Calculated properties

Compound	Symmetry	Case	Theory	Remark	Substitution energy [eV]
niobium gallium carbide MAX phase	-	Pt-for-Ga substitution (Pt(Ga)), 1 in every 8 substituted	r2SCAN	doubtful	0.06
AlAs (aluminum arsenide)	-	Cl-for-As substitution (Cl(As)), 1 in every 27 substituted	HSE06	doubtful	2.40
zincblende lithium chloride	-	Cd-for-Li substitution (Cd(Li)), 1 in every 27 substituted	PBEsol	-	3.66
V2Mn3Al	P4/mmm, tetragonal	Ni-for-Mn substitution (Ni(Mn)) (next to 6 Mn and 8 V), 1 in every 12 substituted	SevenNet-l3i5 (machine-learned potential)	-	-0.01
Ti3Pt	Pm-3n	Ge substituting for Ti, 1 in 24	MACE-MPA-0 (machine-learned potential)	-	-0.12
TiRh3	Pm-3m, cubic	Al-for-Ti substitution (Al(Ti)), 1 in every 8 substituted	r2SCAN	-	0.65
NbW2MoTe8	Pmm2, orthorhombic	I-for-Te substitution (I(Te)) (next to 1 Nb and 2 W), 1 in every 16 substituted	LDA	-	-0.84
NiAuSnSb	P3m1, trigonal	Ga-for-Sn substitution (Ga(Sn)), 1 in every 9 substituted	MACE-MPA-0 (machine-learned potential)	-	0.00
NiAl3 (nickel trialuminide)	Pmmm, orthorhombic	Zn-for-Al substitution (Zn(Al)) (next to 10 Al and 2 Ni), 1 in every 24 substituted	PET-OMAD-S (machine-learned potential)	-	-0.14
MgCd7Se6Te2	C2	As substituting for Se (site 2 of 3), 1 in 18	PBEsol	-	2.19
magnesium metasilicate post-perovskite	-	Nb-for-Mg substitution (Nb(Mg)), 1 in every 12 substituted	HSE06	-	5.11
Ca9In3O2	P-3m1, trigonal	Ge-for-In substitution (Ge(In)) (site 2 of 2), 1 in every 6 substituted	r2SCAN	-	-0.41
Ba2ZnO3	C2/c	H substituting for O (site 1 of 4), 1 in 12	MACE-MPA-0 (machine-learned potential)	-	3.57
Ti4CoSn	P4/mcc, tetragonal	Cd-for-Sn substitution (Cd(Sn)), 1 in every 4 substituted	PBEsol	-	0.92
In2AlN3	P3m1, trigonal	C-for-N substitution (C(N)) (site 2 of 6), 1 in every 18 substituted	PBEsol	-	3.19
Ga2SSe2	Imm2	As substituting for Se, 1 in 18	MACE-MPA-0 (machine-learned potential)	-	1.42
ordered SnGe0.5Si1.5N4	Cm, monoclinic	C-for-N substitution (C(N)) (site 1 of 6), 1 in every 16 substituted	PBEsol	-	3.36
Nb2PtSi2	C2/m, monoclinic	Co-for-Pt substitution (Co(Pt)), 1 in every 6 substituted	r2SCAN+rVV10	doubtful: it includes the strain energy of another functional's geometry	0.52
Mg3CdZn2S6	Cm, monoclinic	Bi-for-Mg substitution (Bi(Mg)) (site 1 of 3), 1 in every 9 substituted	rMS-RPBEl	doubtful: it includes the strain energy of another functional's geometry	4.20
GaAl7N7As	Pm, monoclinic	In-for-Al substitution (In(Al)) (site 1 of 7), 1 in every 14 substituted	SevenNet-0 (machine-learned potential)	-	2.83
KScIn2Br6	R3	Cd substituting for In (site 2 of 2), 1 in 6	LDA	doubtful: it includes the strain energy of another functional's geometry	0.95
Cd3ZnSeTe3	Pmm2	Sb substituting for Cd (next to 1 Se and 3 Te), 1 in 12	PBEsol	-	2.27
Ge5Si4C	Imm2, orthorhombic	Al-for-Si substitution (Al(Si)) (site 1 of 4), 1 in every 20 substituted	r2SCAN	-	-0.35
HfAuN	R-3m, rhombohedral	Cu-for-Au substitution (Cu(Au)), 1 in every 8 substituted	vdW-DF2	-	1.02
NiAs-type cobalt monoantimonide	P6_3/mmc, hexagonal	Bi-for-Sb substitution (Bi(Sb)), 1 in every 16 substituted	PET-MAD-S 1.6 (machine-learned potential)	-	0.80
TiNb6Ga	Amm2	Si substituting for Ga, 1 in 4	r2SCAN+SOC	doubtful: it includes the strain energy of another functional's geometry	-0.23
LiScRhSb	F-43m, cubic	Ni-for-Rh substitution (Ni(Rh)), 1 in every 8 substituted	HSE06	doubtful: it includes the strain energy of another functional's geometry	2.21
RhSn2	Fm-3m, cubic	Sb-for-Sn substitution (Sb(Sn)), 1 in every 16 substituted	r2SCAN	-	0.01
Fr3Cu3As2	R-3m	S substituting for As, 1 in 8	LDA	doubtful: it includes the strain energy of another functional's geometry	-0.81
CaPd3Au2	P6/mmm	Sr substituting for Ca, 1 in 6	PET-OMAD-S (machine-learned potential)	-	-0.14
ordered Hf0.5Ti0.5As0.5P0.5	P-6m2, hexagonal	Na-for-Hf substitution (Na(Hf)), 1 in every 8 substituted	optB88-vdW	doubtful: it includes the strain energy of another functional's geometry	2.18
Cs2MnSnTe4	P-1, triclinic	Cu-for-Mn substitution (Cu(Mn)), 1 in every 4 substituted	PBEsol	-	0.50